Simulation summary

- cyclo[C(C)CCHC(CC)CHCH]_ad → CCHC(CC)CHCHCC_ad on the (0001) surface of Ru: harmonic transition-state theory on RPBE//rev-vdW-DF2 log10 k<sub>fwd</sub> (s⁻¹) at 200 °C 4.9, log10 k<sub>fwd</sub> (s⁻¹) at 300 °C 6.5, log10 k<sub>fwd</sub> (s⁻¹) at 400 °C 7.5, lg(k<sub>rev</sub>/s⁻¹) at 300 °C 4.7
- dissociation step *Mo(CH<sub>2</sub>CHCH<sub>2</sub>)(CH<sub>2</sub>CHCH) → *Mo(CH<sub>2</sub>CHCH<sub>2</sub>) + *CH<sub>2</sub>CHCH on the (110) facet of Mo: harmonic transition-state theory on r²SCAN+rVV10//rev-vdW-DF2 (remark: the same calculation in rev-vdW-DF2 missed its lab check on barriers; the barrier may be too low, as DFT didn't follow the whole path) log10 k<sub>fwd</sub> (s⁻¹) at 200 °C 3.2, log10 k<sub>fwd</sub> (s⁻¹) at 300 °C 4.9, log10 k<sub>fwd</sub> (s⁻¹) at 400 °C 6.1, log10 of the reverse rate coefficient in s⁻¹ per surface site at 300 °C, for unit coverages of the reacting species 4.8
- the reaction Rh(Cp)* + H* → Rh* + CpH* on Al/Rh-terminated RhAl(110): harmonic transition-state theory on RPBE//rev-vdW-DF2 (remark: the saddle has no imaginary mode on a rigid slab; the saddle is only one stage's, and another may be higher; DFT didn't follow the whole path) log10 of the forward rate constant in site⁻¹ s⁻¹ at 200 °C and unit coverages -8.2, log10 of the forward rate constant in site⁻¹ s⁻¹ at 300 °C and unit coverages -4.4, log10 of the forward rate constant in site⁻¹ s⁻¹ at 400 °C and unit coverages -1.8, log10 of the reverse rate coefficient in s⁻¹ per surface site at 300 °C, for unit coverages of the reacting species 7.3
- splitting of chemisorbed C<sub>2</sub>H<sub>5</sub> into adsorbed C<sub>2</sub>H<sub>4</sub> and a hydrogen adatom on Si-terminated TaSi<sub>2</sub>(10-12): harmonic transition-state theory on RPBE//rev-vdW-DF2 log10 k<sub>fwd</sub> (s⁻¹) at 200 °C 1.3, log10 k<sub>fwd</sub> (s⁻¹) at 300 °C 3.3, log10 k<sub>fwd</sub> (s⁻¹) at 400 °C 4.7, log10 of the reverse rate coefficient in s⁻¹ per surface site at 300 °C, for unit coverages of the reacting species 7.4
- N loss from Ta(CH<sub>3</sub>O)<sub>3</sub>N* to give Ta(CH<sub>3</sub>O)<sub>3</sub>* and N* on N-terminated ε-TaN(10-11): harmonic transition-state theory on RPBE//rev-vdW-DF2 (remark: the saddle is mainly another motion than the bond's breaking) log10 k<sub>fwd</sub> (s⁻¹) at 200 °C -7.5, log10 k<sub>fwd</sub> (s⁻¹) at 300 °C -4.0, log10 k<sub>fwd</sub> (s⁻¹) at 400 °C -1.5, log10 of the reverse rate coefficient in s⁻¹ per surface site at 300 °C, for unit coverages of the reacting species 2.7
- reaction Rh(cod)(Cp)* → Rh(cod)* + (Cp)* on Rh(111) precovered with 3.8 NH per nm², 1.57 nm² cell, cod: 1,5-cyclooctadiene: harmonic transition-state theory on rev-vdW-DF2 (remark: this method missed its lab check on clean surfaces' barriers; only an estimate, as no saddle converged; may be too fast, as any rise to the separated fragments isn't counted) log10 k<sub>fwd</sub> (s⁻¹) at 200 °C 4.6, log10 k<sub>fwd</sub> (s⁻¹) at 300 °C 6.0, log10 k<sub>fwd</sub> (s⁻¹) at 400 °C 7.0
- dissociation step *CH<sub>3</sub>CH → *CH<sub>3</sub> + *CH on the (211) facet of Ir: harmonic transition-state theory on rev-vdW-DF2 (remark: this method missed its lab check on barriers) log10 k<sub>fwd</sub> (s⁻¹) at 200 °C 2.9, log10 k<sub>fwd</sub> (s⁻¹) at 300 °C 4.6, log10 k<sub>fwd</sub> (s⁻¹) at 400 °C 5.9, log10 of the reverse rate coefficient in s⁻¹ per surface site at 300 °C, for unit coverages of the reacting species 1.3
- C<sub>2</sub>H<sub>5</sub> + O → CH<sub>3</sub>CH + OH reaction with all species adsorbed on W(110): harmonic transition-state theory on RPBE//rev-vdW-DF2 log10 of the forward rate constant in site⁻¹ s⁻¹ at 200 °C and unit coverages -1.0, log10 of the forward rate constant in site⁻¹ s⁻¹ at 300 °C and unit coverages 1.5, log10 of the forward rate constant in site⁻¹ s⁻¹ at 400 °C and unit coverages 3.2, log10 of the reverse rate coefficient in s⁻¹ per surface site at 300 °C, for unit coverages of the reacting species 8.7
- the reaction Ru(chd)(CO)3* → Ru(chd)(CO)2* + CO* on Al-terminated RuAl(100), chd: 1,3-cyclohexadiene: harmonic transition-state theory on RPBE//rev-vdW-DF2 (remark: an adsorbed state has a lower form, perhaps behind a barrier; DFT didn't follow the whole path; the reactant is unbound in this method, so this means little) log10 k<sub>fwd</sub> (s⁻¹) at 200 °C 5.5, log10 k<sub>fwd</sub> (s⁻¹) at 300 °C 6.6, log10 k<sub>fwd</sub> (s⁻¹) at 400 °C 7.4
- dissociation of SiHBr* into SiBr* and H* on Si-terminated hexagonal MoSi<sub>2</sub>(10-11): harmonic transition-state theory on r²SCAN+rVV10//rev-vdW-DF2 (remark: the same calculation in rev-vdW-DF2 missed its lab check on barriers) log10 k<sub>fwd</sub> (s⁻¹) at 200 °C 13.0, log10 k<sub>fwd</sub> (s⁻¹) at 300 °C 13.1, log10 k<sub>fwd</sub> (s⁻¹) at 400 °C 13.1, log10 of the reverse rate coefficient in s⁻¹ per surface site at 300 °C, for unit coverages of the reacting species 7.8
- elementary step Si<sub>2</sub>H<sub>6</sub>* → SiH<sub>3</sub>SiH<sub>2</sub>* + H* on the Si termination of C54-TiSi<sub>2</sub>(111) at 8.8 nm⁻² Si precoverage, simulation cell of 1.36 nm² in the surface plane: harmonic transition-state theory on rev-vdW-DF2 (remark: this method missed its lab check on clean surfaces' barriers) log10 k<sub>fwd</sub> (s⁻¹) at 200 °C 3.9, log10 k<sub>fwd</sub> (s⁻¹) at 300 °C 5.3, log10 k<sub>fwd</sub> (s⁻¹) at 400 °C 6.2, log10 of the reverse rate coefficient in s⁻¹ per surface site at 300 °C, for unit coverages of the reacting species 0.4, log10 of the probability of reaction per surface impingement from the gas at 300 °C -7.0
- CuI(a) → Cu(a) + I(a) dissociation step on the Cu(111) facet: harmonic transition-state theory on optB88-vdW//rev-vdW-DF2 (remark: the same calculation in rev-vdW-DF2 missed its lab check on barriers) log10 k<sub>fwd</sub> (s⁻¹) at 200 °C 11.0, log10 k<sub>fwd</sub> (s⁻¹) at 300 °C 11.2, log10 k<sub>fwd</sub> (s⁻¹) at 400 °C 11.4, log10 of the reverse rate coefficient in s⁻¹ per surface site at 300 °C, for unit coverages of the reacting species 11.6, log10 of the probability of reaction per surface impingement from the gas at 300 °C 0.0
- the reaction SiCH3* → CH3* + Si* on Ni(111): harmonic transition-state theory on optB88-vdW//rev-vdW-DF2 (remark: the same calculation in rev-vdW-DF2 missed its lab check on barriers) log10 k<sub>fwd</sub> (s⁻¹) at 200 °C -1.5, log10 k<sub>fwd</sub> (s⁻¹) at 300 °C 1.0, log10 k<sub>fwd</sub> (s⁻¹) at 400 °C 2.8, log10 of the reverse rate coefficient in s⁻¹ per surface site at 300 °C, for unit coverages of the reacting species 7.3
- reaction AlH(CH3)2* → Al(CH3)2* + H* on Al-terminated θ-CuAl2(001) precovered with 15.7 Al per nm², simulation cell of 1.46 nm² in the surface plane: harmonic transition-state theory on r²SCAN+rVV10//rev-vdW-DF2 (remark: the same calculation in rev-vdW-DF2 missed its lab check on clean surfaces' barriers; the surface itself rearranges) log10 k<sub>fwd</sub> (s⁻¹) at 200 °C 9.4, log10 k<sub>fwd</sub> (s⁻¹) at 300 °C 10.1, log10 k<sub>fwd</sub> (s⁻¹) at 400 °C 10.5, log10 of the reverse rate coefficient in s⁻¹ per surface site at 300 °C, for unit coverages of the reacting species 11.2, log10 of the probability of reaction per surface impingement from the gas at 300 °C 0.0
- cyclo[CH(SiI<sub>2</sub>)CHCHCHCH]* -> cyclo[CH(SiI)CHCHCHCH]* + I* on Si-terminated CoSi<sub>2</sub>(111): harmonic transition-state theory on rev-vdW-DF2 (remark: this method missed its lab check on barriers; the saddle has no imaginary mode on a rigid slab) log10 k<sub>fwd</sub> (s⁻¹) at 200 °C 12.3, log10 k<sub>fwd</sub> (s⁻¹) at 300 °C 12.4, log10 k<sub>fwd</sub> (s⁻¹) at 400 °C 12.5, log10 of the reverse rate coefficient in s⁻¹ per surface site at 300 °C, for unit coverages of the reacting species 8.6
- the reaction TaI5* + Al* → TaI4* + AlI* on Al-terminated Al3Ta(110): harmonic transition-state theory on RPBE//rev-vdW-DF2 (remark: close to its periodic image, so may depend on the cell's size) log10 of the forward rate constant in site⁻¹ s⁻¹ at 200 °C and unit coverages 10.5, log10 of the forward rate constant in site⁻¹ s⁻¹ at 300 °C and unit coverages 10.8, log10 of the forward rate constant in site⁻¹ s⁻¹ at 400 °C and unit coverages 11.1
- AlH(CH<sub>3</sub>)<sub>2</sub>I* fragmentation step giving AlH(CH<sub>3</sub>)I* + CH<sub>3</sub>* on an Al<sub>3</sub>Sc(111) slab with an Al/Sc mixed termination: harmonic transition-state theory on RPBE//rev-vdW-DF2 (remark: only an estimate, as no saddle converged; further bonds break past the saddle) log10 k<sub>fwd</sub> (s⁻¹) at 200 °C 2.4, log10 k<sub>fwd</sub> (s⁻¹) at 300 °C 4.3, log10 k<sub>fwd</sub> (s⁻¹) at 400 °C 5.6, log10 of the reverse rate coefficient in s⁻¹ per surface site at 300 °C, for unit coverages of the reacting species 4.8
- formation of SiH<sub>2</sub>OC(CH<sub>3</sub>)(CHC(CH<sub>3</sub>)(O))* and H* from SiH<sub>3</sub>OC(CH<sub>3</sub>)(CHC(CH<sub>3</sub>)(O))* on the PtSi(011) surface terminated by Si atoms (axes chosen so that b < a < c): harmonic transition-state theory on RPBE//rev-vdW-DF2 (remark: a lower, chelated state may have been missed) log10 k<sub>fwd</sub> (s⁻¹) at 200 °C 7.8, log10 k<sub>fwd</sub> (s⁻¹) at 300 °C 8.5, log10 k<sub>fwd</sub> (s⁻¹) at 400 °C 9.0
- reaction Al(C2H5)(EtCp)* → Al(C2H5)* + (EtCp)* on Al/Ni-terminated NiAl(110): harmonic transition-state theory on optB88-vdW//rev-vdW-DF2 (remark: the same calculation in rev-vdW-DF2 missed its lab check on barriers) log10 k<sub>fwd</sub> (s⁻¹) at 200 °C 7.9, log10 k<sub>fwd</sub> (s⁻¹) at 300 °C 8.7, log10 k<sub>fwd</sub> (s⁻¹) at 400 °C 9.2, log10 of the reverse rate coefficient in s⁻¹ per surface site at 300 °C, for unit coverages of the reacting species 10.2
- the reaction BN* → B* + N* on Al-terminated Al3Ti(110): harmonic transition-state theory on rev-vdW-DF2 (remark: this method missed its lab check on barriers) log10 k<sub>fwd</sub> (s⁻¹) at 200 °C 0.2, log10 k<sub>fwd</sub> (s⁻¹) at 300 °C 2.4, log10 k<sub>fwd</sub> (s⁻¹) at 400 °C 3.9
- elementary step Ti(NH<sub>2</sub>)F<sub>4</sub>* → Ti(NH<sub>2</sub>)F<sub>3</sub>* + F* at the N/Ti-terminated (100) surface of TiN: harmonic transition-state theory on r²SCAN+rVV10//rev-vdW-DF2 (remark: the same calculation in rev-vdW-DF2 missed its lab check on barriers) log10 k<sub>fwd</sub> (s⁻¹) at 200 °C -2.8, log10 k<sub>fwd</sub> (s⁻¹) at 300 °C 0.0, log10 k<sub>fwd</sub> (s⁻¹) at 400 °C 1.9, log10 of the reverse rate coefficient in s⁻¹ per surface site at 300 °C, for unit coverages of the reacting species -0.5